With scalar-relativistic ωB97M-V, we obtain for an isolated pair of neutral He and Mg atoms (lowest electronic state found, relative to the separate atoms) (remark: not checked against measurements) an interaction energy ΔE_int at 1.2 Å of 5.150 eV, an interaction energy ΔE_int at 1.3 Å of 3.694 eV, an interaction energy ΔE_int at 1.4 Å of 2.742 eV, an interaction energy ΔE_int at 1.5 Å of 2.100 eV, an interaction energy ΔE_int at 1.6 Å of 1.650 eV and an interaction energy ΔE_int at 1.8 Å of 1.067 eV.
With scalar-relativistic LDA, we obtain for an isolated pair of neutral H and As atoms (lowest electronic state found, relative to the separate atoms) (remark: not checked against measurements) an interaction energy ΔE_int at 1.2 Å of -1.773 eV and an interaction energy ΔE_int at 1.3 Å of -2.719 eV.
Calculations on the isolated neutral Zn–Ta diatomic system (lowest electronic state found, relative to the separated-atom limit) with scalar-relativistic PBE0 (remark: not checked against measurements) yield an interaction energy ΔE_int at 0.35 Å of 7714.7 eV, an interaction energy ΔE_int at 0.4 Å of 5194.6 eV, an interaction energy ΔE_int at 0.45 Å of 3627.2 eV, an interaction energy ΔE_int at 0.5 Å of 2601.9 eV, an interaction energy ΔE_int at 0.6 Å of 1389.7 eV and an interaction energy ΔE_int at 0.7 Å of 754.7 eV.
Calculations on the isolated neutral Mo–Cs diatomic system (lowest electronic state found, relative to the separated-atom limit) with scalar-relativistic PBE0 (remark: not checked against measurements) yield an interaction energy ΔE_int at 1.4 Å of 56.41 eV, an interaction energy ΔE_int at 1.5 Å of 37.99 eV, an interaction energy ΔE_int at 1.6 Å of 25.56 eV, an interaction energy ΔE_int at 1.8 Å of 11.46 eV, an interaction energy ΔE_int at 2 Å of 5.247 eV and an interaction energy ΔE_int at 2.2 Å of 2.530 eV.